According to RPBE on r2SCAN geometries, a Ge-for-Pt substitution in platinum dialuminide (PtAl₂) [#225] (remark: not checked against measurements) has a solution energy (against bulk Ge and bulk Pt) of 2.01 eV.

At the HSE06 on r2SCAN geometries level, interstitially incorporated Sr in H-containing amorphous SiBCN (8% H) (charge 0 e, most stable site in each amorphous cell, cell-averaged) (remark: not checked against measurements; the glass is a bond-switching model; the guest binds to a flaw of the glass in some cells; the glass settled further in some cells) shows a solution energy (against a free Sr atom) of -4.44 eV.

At the optB86b-vdW on r2SCAN geometries level, an Y interstitial in N6 Ta5 [#193] (remark: not checked against measurements) shows a solution energy (against bulk Y) of -0.35 eV.

At the optB86b-vdW on r2SCAN geometries level, Zr on W's site in W2C [P-31m] (rich limits set by the pure elements or spontaneous vacancies, ignoring other compounds) (remark: not checked against measurements) shows a solution energy (W-rich, Zr from bulk Zr) of -1.30 eV and a solution energy (C-rich, Zr from bulk Zr) of -1.38 eV.